Calculated properties

Calculations on a (110) slab of intermetallic CoFe (about 8 Å thick, with manganese in place of the outermost iron) with WC yield a total magnetic moment per atom of 2.27 μB per atom.
With vdW-DF3-opt1, we obtain for the (001) surface of SrPtH$_{4}$ (strontium platinum hydride) in Immm, orthorhombic (film thickness 3.5 Å) a VBM depth below vacuum of 5.99 eV.
With PBEsol, we obtain for the (10-11) surface of TiAg2 in P6/mmm (6.7 Å film) a N(E) within ~0.2 eV of E$_{F}$ of 0.955 states/eV per atom.
With r2SCAN, we obtain for a neutral Ni vacancy in Fe9Pt2Ni in P4/mmm (48-atom cell) a N(E) within ~0.4 eV of E$_{F}$ of 0.788 states/eV per atom, a spin polarization ratio near the Fermi energy of -68.07 %, a net spin magnetic moment per cell of 108 μ_B and a largest single-site spin moment (m$_{max}$) of 2.999 μ_B.
With r2SCAN, we obtain for CaCo$_{2}$P$_{2}$ (calcium cobalt phosphide) in P4/nmm, tetragonal a cell volume per atom of 13.7 Å3/atom.
Calculations on intermetallic YPd$_{8}$Cu$_{4}$ in C2/m, monoclinic with r2SCAN-L yield a N(E) within ~0.4 eV of E$_{F}$ of 0.801 states/eV per atom.
With DSH, we obtain for the neutral O interstitial (O$_{\mathrm{i}}$) in CsScHgF$_{6}$ (cesium scandium mercury fluoride) in P312, trigonal (27 atoms per supercell) a theoretical widest band gap in the vicinity of the Fermi level of 8.471 eV and a theoretical highest occupied to lowest unoccupied eigenvalue gap of 8.471 eV.
Calculations on the (10-10) surface of BaMgAu2 in R-3m (8.1 Å film) with PBEsol yield a N(E) within ~0.2 eV of E$_{F}$ of 0.476 states/eV per atom.
Calculations on intermetallic Y$_{3}$Pd$_{2}$ in R-3, rhombohedral with HISS yield a N(E) within ~0.4 eV of E$_{F}$ of 0.777 states/eV per atom.
Calculations on the (11-20) surface of KICl2 in P63/mmc (10.0 Å film) with HSE06 yield a VBM depth below vacuum of 6.71 eV.
With HSE06, we obtain for Ba2SiTeS3 in Cc (remark: doubtful: it includes the strain energy of another functional's geometry) an E$_{f}$ of -1.62 eV/atom.
With HSE06, we obtain for a neutral Ge-on-Si antisite (site 1 of 4) in Ge2Si in Cm (72-atom cell) a theoretical widest band gap in the vicinity of the Fermi level of 0.797 eV and a theoretical highest occupied to lowest unoccupied eigenvalue gap of 0.797 eV.
Calculations on the (100) surface of MnAuO3 in P21/m (8.9 Å film) with HSE06 (remark: not the ground state) yield a CBM depth below vacuum of 7.52 eV.
With HSE06, we obtain for the (001) surface of NiNbO$_{4}$ (nickel niobium oxide) in C2/m, monoclinic (film thickness 6.1 Å) a largest single-site spin moment (m$_{max}$) of 1.047 μ_B.
Calculations on intermetallic PdGa$_{3}$ (100) in Cmcm, orthorhombic (film thickness 6.8 Å) with r2SCAN yield an electron work function of 4.18 eV.
With HSE06, we obtain for As substituting for S in Ga2S2Te in I41md (1 in 12) a theoretical widest band gap in the vicinity of the Fermi level of 2.413 eV and a theoretical highest occupied to lowest unoccupied eigenvalue gap of 0.000 eV.
With HSE12s, we obtain for the (001) surface of CuPtSb (copper platinum antimonide) in Cmce, orthorhombic (film thickness 12.9 Å) a N(E) within ~0.2 eV of E$_{F}$ of 0.422 states/eV per atom.
Calculations on a Bi-on-Te substitution (Bi$_{\mathrm{Te}}$) (6-fold site) in arsenic telluride in P-1, triclinic (site fraction 1/21) with r2SCAN+D3(BJ) yield a ΔE$_{sub}$ of 0.83 eV.
With MEAM (force field), we obtain for intermetallic MnFe$_{2}$CoNi$_{2}$ in P4/mmm, tetragonal a Hill shear modulus of 63.29 GPa, an E$_{VRH}$ of 170.2 GPa, a second-order elastic constant C$_{11}$ of 330.3 GPa, a second-order elastic constant C$_{12}$ of 77.29 GPa, a second-order elastic constant C$_{13}$ of 140.6 GPa and a second-order elastic constant C$_{33}$ of 265.8 GPa.
With vdW-DF-C09, we obtain for intermetallic Mg$_{2}$TiAu$_{3}$ (110) in P4/mmm, tetragonal (film thickness 4.5 Å) a total magnetic moment per atom of 0.21 μB per atom.
Calculations on Zr$_{3}$Hf$_{3}$Ge$_{2}$P in P-62m, hexagonal with HSE06 (remark: doubtful: it includes the strain energy of another functional's geometry) yield an E$_{f}$ of -0.97 eV/atom.
With PBEsol, we obtain for Ga substituting for Ag (site 2 of 2) in 4H-Ag in P63/mmc (2.78% Ga) a N(E) within ~0.4 eV of E$_{F}$ of 0.291 states/eV per atom.
With r2SCAN, we obtain for intermetallic CrFe$_{2}$Al (110) in P4/mmm, tetragonal (film thickness 5.9 Å) (remark: doubtful: the run may have ended in a false, metastable or unconverged electronic or spin state) a specific surface energy of 2.50 J/m2.
Calculations on Bi substituting for Pb in PbTiO3 in P21/m (1 in 6) with r2SCAN+rVV10 yield a net spin magnetic moment per cell of 1 μ_B and a largest single-site spin moment (m$_{max}$) of 0.167 μ_B.
Calculations on Ta substituting for Zr in MgZrAuAg in F-43m (1 in 8) with r2SCAN yield a ΔE$_{sub}$ of 1.76 eV.
Calculations on Mg6Sn5Bi in C2/m with HSE06 yield a N(E) within ~0.4 eV of E$_{F}$ of 0.357 states/eV per atom.
Calculations on Pb substituting for Ga (site 2 of 4) in In2Ga4P5As in P3m1 (6.25% Pb) with LDA (remark: doubtful) yield a net spin magnetic moment per cell of 0.435 μ_B and a largest single-site spin moment (m$_{max}$) of 0.070 μ_B.
With PBEsol, we obtain for intermetallic Ta$_{5}$Mo$_{4}$Pt in P4/mmm, tetragonal a cell volume per atom of 16.4 Å3/atom.
Calculations on a Pd-on-Ir substitution (Pd$_{\mathrm{Ir}}$) in intermetallic IrRhZnGa in F-43m, cubic (12.5% Pd doping) with r2SCAN+SOC yield a N(E) within ~0.4 eV of E$_{F}$ of 0.261 states/eV per atom.
With r2SCAN+D3(BJ)-ATM, we obtain for a sheet of GeAsSe in C2/m (5 layers) an energy of cleavage of 0.33 J/m2.
With PBEsol, we obtain for an As-on-Se substitution (As$_{\mathrm{Se}}$) (4-fold site) in CaY$_{2}$Se$_{4}$ (calcium yttrium selenide) in P2/m, monoclinic (site fraction 1/16) a net spin magnetic moment per cell of 1 μ_B and a largest single-site spin moment (m$_{max}$) of 0.413 μ_B.
Calculations on the neutral N interstitial (N$_{\mathrm{i}}$) in AgSb$_{3}$ (silver antimonide) in R-3m, rhombohedral (52-atom supercell, Sb-rich conditions) with PBEsol yield a formation energy of 1.87 eV.